Computed values

ordered W0.5Mo0.5GeSi (Amm2) by PBEsol => bulk modulus 205 GPa
sodium tetraiodoindate (NaInI4) (I-4) by MACE-MPA-0 (machine-learned potential) => bulk modulus 5 GPa